{"formula": "VNiGa", "sg": "I4mm, No. 107", "case": "neutral Ni monovacancy, 27-atom cell, from the pure elements", "xc": "BEEF-vdW", "remark": "doubtful: it includes the strain energy of another functional's geometry", "defect formation energy [eV]": 1.36}